Computed values

amorphous InGaZnO4 of low density (5.24 g/cm³), O atom (bonded to 2 In and 2 Zn at 1.98 to 2.19 Å), defect-free, quenched sample 5 | r2SCAN with semicore states (remark: such values missed their lab check; a learned potential made the glass) | ¹⁷O quadrupole coupling constant (C_Q): 2.36 MHz